DFT results

We ran TASK on near-interface O vacancy in HfO$_{2}$/Ge(001) (0.4 Å into the amorphous HfO2 from interface 1, the upper (001) face of Ge against HfO2, at a site bonded to 2 Ge + 1 Hf) (remark: one site in one model; shallow levels aren't counted) and found that its stable charge state throughout the Ge band gap is 0.00 e.

When α-Ga2O3 (R-3c) with Cl on 2.08% of the O sites (1.3×10²¹ cm⁻³) (periodic array of neutral dopants, at the undoped r2SCAN lattice, no spin-orbit coupling) is calculated with LAK on r2SCAN geometries (remark: not checked against measurements), the Fermi-surface band velocity as a fraction of the undoped band's, corrected for folding by the dopant superlattice is 0.99, the spectral weight of the unfolded band at the Fermi surface is 98 %, the relative Cl weight in the band's Fermi-surface states is 1.0 % and the replaced-atom character of the undoped band at the Fermi surface is 1.0 %.

When the Mg$_{\mathrm{Nb}}$ defect in niobium silicide (NbSi$_{2}$) [P6$_{2}$22] (chemical potentials bounded by the elemental phases or spontaneous vacancy formation, competing compounds not considered) is calculated with optB86b-vdW on r2SCAN geometries (remark: not checked against measurements), the defect formation energy of dissolved Mg, Nb-rich chemical potentials, bulk Mg reference is 2.72 eV and the defect formation energy of dissolved Mg, Si-rich chemical potentials, bulk Mg reference is 1.12 eV.

When the etch reaction CaF2(s) + 2 HCOOH(g) → Ca(HCOO)2(g) + 2 HF(g) of CaF$_{2}$ in its bulk form [Fm-3m] is calculated with HSE06-D3(BJ)//r2SCAN+rVV10 (remark: only r2SCAN+rVV10 has a lab check's verdict), the overall energy of reaction per atom etched is 3.68 eV.

We ran r2SCAN+rVV10 on diffusion of the interstitial N along the coincidence interface of Al-terminated θ-CuAl2(001) with two sheets of graphene (cell matching 3:20, misorientation 15°, strain on graphene 3.5%/-0.4%) (remark: the same calculation in r2SCAN missed its lab check; an idealized interface) and found that its diffusion barrier along [010] is 1.46 eV, its diffusion barrier along [$\bar{1}$00] is 1.46 eV, its migration barrier along the easiest direction, referenced to bulk is -0.30 eV and its migration barrier in the easiest direction minus the bulk's, plus the segregation energy is -0.21 eV.

When the band of the symmetric Mo-O stretch of OH bonded to Mo (mixed with the motion of the slab's own bonds; one mode per cell) at the reacting site after the step O-MoCl3(OH)* + H2O → O-MoCl2(OH)2* + HCl (earlier: MoCl5 binds at O-H and loses Cl as HCl, then H2O replaces the grafted group's Cl with OH, releasing HCl) on Q³ α-cristobalite SiO$_{2}$(101) surface (4.9 SiOH nm⁻²) (cell covering 1.6 square nanometres) is calculated with r2SCAN+rVV10 (remark: not checked against measurements; the product may have lower forms; less sure, as it couples to atoms that were held), the absolute IR intensity A per cell (E-field perpendicular to the surface) is 1.9 km/mol.

When HCOOH* dissociation to HCOO* and H* on the PhEt-covered Mo(321) surface (1.2 PhEt/nm²) (1.67 nm² cell, PhEt: ethylbenzene) is calculated with RPBE//rev-vdW-DF2 (remark: not checked against measurements), the ΔE of reaction with adsorbates at infinite separation is -1.52 eV.

When O interstitial in the interfacial region of amorphous Al$_{2}$O$_{3}$ on the ($\bar{2}$01) surface of β-Ga$_{2}$O$_{3}$ (0.7 Å into the β-Ga2O3 from interface 1, bonded to 1 Al + 1 Ga + 1 O at charge +1, bonded to 3 Al at charge -2) is calculated with HSE (remark: one site in one model; this method missed its lab check), the vertical level above valence band of β-Ga2O3 (charge +1 to 0) is 3.13 eV, the lattice relaxation energy following the vertical +1 → 0 transition is 1.84 eV and the mass-weighted atomic displacement on charge capture or emission, ΔQ (+1/0) is 3.0 amu^½ Å.

We ran r²SCAN on a free-standing 1.26 nm thick (100) film of Cu3Al [Pmmn] (with the a axis shorter than b, 6 atomic layers) and found that its relaxed interlayer distance between layers 1 and 2 from the top is 2.111 Å, its relaxed interlayer distance between layers 2 and 3 from the top is 2.096 Å and its relaxed interlayer distance between layers 3 and 4 from the top is 2.098 Å.

When hydrogen interstitial defect in a-In-W-O, In/W = 5/1 (N = 165 atoms, sample 2) is calculated with r2SCAN + transition-state theory (remark: a learned potential made the glass; the activation energy is too high, to judge by measurements on In-Ga-Zn oxides), the log10 diffusion coefficient (cm²/s) of the defect with charge +1 at T = 100 °C is -23.6, the log10 diffusion coefficient (cm²/s) of the defect with charge +1 at T = 200 °C is -18.9, the log10 diffusion coefficient (cm²/s) of the defect with charge +1 at T = 300 °C is -15.9 and the log10 diffusion coefficient (cm²/s) of the defect with charge +1 at T = 400 °C is -13.8.

When the wet-etch step in which aqueous NH$_{2}$O⁻ breaks the Si(OH)-Si bond at a Si(111)-like corner of the H-capped Si10 cage (with 3 extra explicit water molecules and 1 M etchant, via an associative route) is calculated with PBE0-D3(BJ)/SMD//B3LYP-D4 (remark: this method missed its lab check), the Gibbs energy change ΔG for forming the prereaction complex from the separated reactants at 25 °C is -28.9 kJ/mol, the ΔG‡(TS1) vs. separated reactants (Si–O formation + H transfer, 25 °C) is 9.6 kJ/mol, the ΔG(INT1, adduct) at 25 °C relative to separated reactants is -2.6 kJ/mol, the ΔG of the second intermediate vs. separated reactants (bond broken, new group bound to the center, 25 °C) is 1.0 kJ/mol, the Gibbs free energy change at 25 °C from the isolated reactants to the third transition state (transfer of hydrogen) is 19.4 kJ/mol and the G$_{rel}$ of the product complex (25 °C, reference: infinitely separated reactants) is -60.0 kJ/mol.

When an O atom (neighbours In at 2.15 Å (which has 5 O), In at 2.15 Å (6 O), In at 2.15 Å (5 O)) in amorphous In-Ga oxide (In:Ga = 1:1) (defect-free, quenched sample 6) is calculated with r²SCAN (remark: not checked against measurements; a learned potential made the glass), the O 1s binding energy shift without final-state effects, relative to the O average in the defect-free film is -0.03 eV.

When a Zn atom (neighbours O at 1.96, 1.98 and 2.03 Å; H at 1.65 Å; nearest metal In at 3.13 Å; 1.65 Å from the defect) at an O vacancy holding one H (charge -1; as H on metal; the missing O was bonded to 2 In and 1 Zn; nearest metals In at 1.5 Å, In at 1.8 Å, Zn at 2.1 Å, Ga at 3.3 Å and Zn at 3.5 Å) in low-density amorphous InGaZnO$_{4}$ (5.24 g/cm³) is calculated with LAK ΔSCF on r2SCAN geometries (remark: not checked against measurements; a learned potential made the glass; it may ionize in a larger cell; metals trap two of the electrons, and in HSE06 such forms are almost never as stable as charge +1; without the cell's charged background, about 0.2 eV higher per unit of positive charge), the E$_{B}$(Zn 2p) − ⟨E$_{B}$(Zn 2p, defect-free film)⟩ is -0.27 eV.

We ran HSE on the Ge$_{\mathrm{Zr}}$–Ti$_{\mathrm{Zr}}$ pair in monoclinic ZrO$_{2}$ (charge +1, spin 1/2, about C1 symmetry, nucleus: O with 1 Ge at 1.88 Å, 2 Zr at 2.26 to 2.77 Å and 1 Ti at 2.44 Å, 2.3 Å from the atom with the most spin) (remark: a lower, rearranged state exists) and found that its isotropic hyperfine parameter a for ¹⁷O is -50.9 MHz, its ¹⁷O dipolar hyperfine coupling T (A∥ = a$_{iso}$ + 2T) is -39.5 MHz, its C$_{Q}$(¹⁷O) is 5.53 MHz, its η$_{Q}$ is 0.46, its site spin magnetisation (Voronoi-cell integration) is 0.242 electrons and its atomic s spin population ρ$_{s}$ (PAW sphere) is 0.008 electrons.

We ran rev-vdW-DF2 on the reaction MoCl4* → MoCl3* + Cl* on Si-terminated tetragonal MoSi2(112) precovered with 6.5 CH3 per nm² (1.24 nm² cell) (remark: this method missed its lab check on clean surfaces' barriers; the layer has a lower arrangement that the search missed; the surface itself rearranges; the layer rearranges into a higher form than its reference, and a lower one may exist; may include a further rebuilding of the surface) and found that its E$_{TS}$ relative to the gas-phase reactant is -0.47 eV and its ΔΔE_TS (covered − clean, each vs. gas phase) is 2.17 eV.

We ran PBEsol ΔSCF on r2SCAN+rVV10 geometries on a Ta atom (in C6H18N3Ta; bonded to 3 N, and to 2 O of the surface) of the adsorbed product of the step O-H* + O-Ta(NMe2)4* → (O)2Ta(NMe2)3* + HNMe2 (earlier: Ta(NMe2)5 binds at O-H and loses NMe2 as HNMe2) on a-Ta$_{2}$O$_{5}$ with OH coverage of 4.7 nm⁻² (0.79 nm⁻² coverage) (remark: its lab check passed, but had no case like this; one small patch, and a learned potential made the glass; the surface is metastable, as it has a lower form; its calibration, in a metal, may not carry over; the product may have lower forms; less sure for a transition metal in a compound) and found that its Ta 4f7/2 binding energy (referenced to the vacuum level of the adsorbate-free surface, calibrated to one measured line) is 29.74 eV.

We ran PBEsol on r2SCAN geometries on Ga migration by the interstitial mechanism in Ni3Si [Pm-3m] (remark: not checked against measurements) and found that its in-plane migration barrier, (010) plane is 0.92 eV, its 3D migration barrier is 1.38 eV and its solution energy at the highest saddle point, relative to bulk Ga is 4.39 eV.

When Ge–Ge bond cleavage by water in the Ge cluster model GeH$_{2}$(GeH$_{3}$)-GeH$_{3}$ in the aqueous phase (pure water, 6 explicit water molecules added, direct reaction, no adduct formed) is calculated with r2SCAN-D4/SMD//B3LYP-D4 (remark: this method missed its lab check; the change with temperature is unreliable; rough, as its top isn't a saddle; ωB97M-V's barriers for Ge and SiGe are far above those from measured etch rates), the log10 of the Eyring rate constant per bond (s⁻¹) in pure water at 80 °C is -12.0 and the log10 of the Eyring rate constant per bond (s⁻¹) in pure water at 160 °C is -9.0.

When InAlP2 (P-4m2) with Sn on 3.12% of the Al sites (3.4×10²⁰ cm⁻³) (ordered alloy, periodic array of neutral dopants, at the undoped r2SCAN lattice, no spin-orbit coupling) is calculated with LAK on r2SCAN geometries (remark: not checked against measurements), the VBM energy of the doped crystal relative to the pristine VBM, after alignment at the host cores is -0.009 eV, the retained spectral weight at the valence band maximum (VBM) is 99 %, the Sn contribution to the valence band maximum is 0.3 %, the E$_{v}$(minority spin) − E$_{v}$(majority spin) is 0.008 eV, the doping-induced conduction band edge shift (aligned at the host cores) is -0.015 eV and the Bloch character retained by the conduction band edge is 99 %.

We ran r2SCAN+rVV10 on rescaled rev-vdW-DF2 geometries on Sc in place of one Rh atom in the top plane of the Rh(100) surface (remark: the same calculation in rev-vdW-DF2 missed its lab check on pure metals) and found that its substitution energy of Sc for Rh relative to bulk Sc and bulk Rh is -2.89 eV and its segregation energy ΔE$_{seg}$ referenced to a like site 3.7 Å beneath the surface (negative values favour this site) is -0.90 eV.

When V_O at the 180° (010) domain wall in orthorhombic Pca2_1 HfO$_{2}$ (with the tetragonal pattern kept and the polar layers in register, at -2% biaxial strain across the polar axis, charge +2, defect at (0.25, 0.75, 0.25) of the non-polar parent's cell, 3-fold O site, one defect per 52 Å² of wall, wall moving with oxygen staying in its cation tetrahedron) is calculated with HSE06 on r2SCAN+rVV10 geometries (remark: not checked against measurements), the domain-wall motion barrier without the defect, for the same wall area is 0.136 eV.

We ran r2SCAN-D4/SMD//B3LYP-D4 on the aqueous reaction Si(OH)$_{3}$-OH + H$_{3}$PO$_{4}$ (Si-O bond cleavage) (no explicit water beyond the model, etchant concentration 1 mol·L⁻¹, secondary associative path (not the lowest found)) (remark: this method missed its lab check) and found that its overall free-energy barrier ΔG‡ (25 °C, largest climb from the reactants or any earlier minimum) is 52.8 kJ/mol.

We ran r2SCAN+rVV10 on r2SCAN geometries on one extra Sb atom in carbon-doped silicon oxide (SiCOH) with a 1:3 methyl-to-Si ratio (Fermi level at the middle of the band gap) (remark: not checked against measurements; the glass is a bond-switching model) and found that its most stable charge state is 0.00 e.

We ran r²SCAN on O vacancy with added N near the amorphous HfO$_{2}$/amorphous InGaZn$_{4}$O$_{7}$ interface (0.9 angstroms inside the InGaZn$_{4}$O$_{7}$ (amorphous) from interface 2) (remark: one site in one model; the defect moves or rebonds away from this site; includes a wider rearrangement of the stack; not checked against measurements) and found that its binding energy of N relative to a free N atom (positive if bound), Fermi level at midgap of amorphous InGaZn$_{4}$O$_{7}$ is 6.10 eV.